GGA-PBEsol gives a (10-10)-oriented surface of Cu4ScLa in P6/mmm, No. 191 (t_film = 3.7 Å) (remark: doubtful) a mean density of states in a window of roughly ±0.2 eV centred on EF of 0.962 states/eV per atom.